Computed values

r2SCAN run on MgZn3Se4 in P-43m, Pt on Mg's site, an ordered alloy (remark: this charge state isn't settled) finished: closest platinum–selenium distance, charge state +2 = 2.46 Å, Pt displacement from the ideal lattice site, charge state +2 = 0.02 Å, closest platinum–selenium distance, charge state +1 = 2.50 Å, Pt displacement from the ideal lattice site, charge state +1 = 0.00 Å